Calculated properties

lead europium telluride (PbEuTe2) [P4/mmm], Eu-151 Mossbauer data by r²SCAN+rVV10 -> Eu isomer shift δ (vs. EuF3) -11.9 mm/s, e²qQ for Eu 1.13 mm/s, principal component of the electric field gradient at the europium site 0.90 ×10²¹ V/m², quadrupole asymmetry parameter for europium 0.03
NbEuNaKO5 [P4/nmm], Eu-151 Mossbauer data by r2SCAN meta-GGA -> Eu isomer shift δ (vs. EuF3) 0.4 mm/s
CeEuAl3O7 [Cmm2], 151Eu Mössbauer spectrum by r2SCAN meta-GGA -> Eu isomer shift δ (vs. EuF3) -12.9 mm/s, e²qQ for Eu -18.70 mm/s, principal component of the electric field gradient at the europium site -14.9 ×10²¹ V/m², quadrupole asymmetry parameter for europium 0.05
EuGa2O7B2 [C2], Eu-151 Mossbauer data by r2SCAN meta-GGA -> Eu isomer shift δ (vs. EuF3) -13.8 mm/s, e²qQ for Eu -19.53 mm/s, principal component of the electric field gradient at the europium site -15.5 ×10²¹ V/m², quadrupole asymmetry parameter for europium 0.13
europium yttrium selenide (EuY2Se4) [Pnma], Eu-151 Mossbauer data by r²SCAN+rVV10 -> Eu isomer shift δ (vs. EuF3) -12.9 mm/s, e²qQ for Eu -2.74 mm/s, principal component of the electric field gradient at the europium site -2.18 ×10²¹ V/m², quadrupole asymmetry parameter for europium 0.76
intermetallic EuAg5In [Pnma], Eu-151 Mossbauer data by r2SCAN meta-GGA -> Eu isomer shift δ (vs. EuF3) -10.0 mm/s, e²qQ for Eu 1.86 mm/s, principal component of the electric field gradient at the europium site 1.48 ×10²¹ V/m², quadrupole asymmetry parameter for europium 0.11
europium silver indium sulfide (EuAg2InS4) [I-42m], Eu-151 Mossbauer data by r2SCAN meta-GGA -> Eu isomer shift δ (vs. EuF3) -10.1 mm/s, e²qQ for Eu -11.54 mm/s, principal component of the electric field gradient at the europium site -9.18 ×10²¹ V/m², quadrupole asymmetry parameter for europium 0.00
barium europium platinum oxide (Ba4EuPt3O12) [C2/m], Eu-151 Mossbauer data by r2SCAN meta-GGA -> Eu isomer shift δ (vs. EuF3) 3.2 mm/s
barium europium niobium oxide (Ba3EuNb2O9) [P-3m1], Eu-151 Mossbauer data by r2SCAN meta-GGA -> Eu isomer shift δ (vs. EuF3) -5.8 mm/s
intermetallic Eu2ZnGa [Fm-3m], Eu-151 Mossbauer data by r2SCAN meta-GGA -> Eu isomer shift δ (vs. EuF3) -6.4 mm/s, e²qQ for Eu 1.73 mm/s, principal component of the electric field gradient at the europium site 1.38 ×10²¹ V/m², quadrupole asymmetry parameter for europium 0.00
europium platinum silicide (EuPt2Si2) [P4/nmm], Eu-151 Mossbauer data by r2SCAN meta-GGA -> Eu isomer shift δ (vs. EuF3) -7.9 mm/s, e²qQ for Eu 6.84 mm/s, principal component of the electric field gradient at the europium site 5.44 ×10²¹ V/m², quadrupole asymmetry parameter for europium 0.05
BaEuFe2O5 [P4/mmm], 151Eu Mössbauer spectrum by r2SCAN meta-GGA -> Eu isomer shift δ (vs. EuF3) -5.1 mm/s
SrEuCu2Sn4 [Amm2], 151Eu Mössbauer spectrum by r2SCAN meta-GGA -> Eu isomer shift δ (vs. EuF3) -11.2 mm/s, e²qQ for Eu 5.02 mm/s, principal component of the electric field gradient at the europium site 3.99 ×10²¹ V/m², quadrupole asymmetry parameter for europium 0.76
NiEuSrO2Br2 [I4mm], Eu-151 Mossbauer data by r2SCAN meta-GGA -> Eu isomer shift δ (vs. EuF3) -10.6 mm/s, e²qQ for Eu 9.28 mm/s, principal component of the electric field gradient at the europium site 7.39 ×10²¹ V/m², quadrupole asymmetry parameter for europium 0.29
barium europium cobalt oxide (BaEu2CoO5) [Immm], Eu-151 Mossbauer data by r2SCAN meta-GGA -> Eu isomer shift δ (vs. EuF3) -1.1 mm/s
rock-salt europium sulfide, Eu-151 Mossbauer data by r²SCAN+rVV10 -> Eu isomer shift δ (vs. EuF3) -10.3 mm/s, e²qQ for Eu 0.00 mm/s